DFT results

## cubic C (100) on an orthorhombic ScAlN$_{2}$ (010) [wurtzite (10-10)] substrate
r2SCAN+rVV10 results
work of interfacial separation: 2.70 J/m2
shortest film–substrate distance: 1.53 Å
interface dipole Δ: 3.49 eV